Calculated properties

Calculations on a surface Zr atom (bonded to 6 O, and to Cl of the adsorbate; 1.6 Å below the adsorbate-free surface's top heavy atom) beside reacted SOCl2 (split into OS (on O and Zr), HCl (with H from the slab, on Zr) and Cl (on Zr)) on hydroxylated monoclinic ZrO2(-111) surface (4.5 bridging OH/nm²) (0.75 nm⁻² coverage) with HSE06 ΔSCF on r²SCAN+rVV10 geometries (remark: its lab check passed, but had no case like this; other products may be lower; less sure for a transition metal in a compound) yield a zirconium 3d5/2 core-electron binding energy shift (ΔCEBE) from the same level in the substrate of -0.25 eV.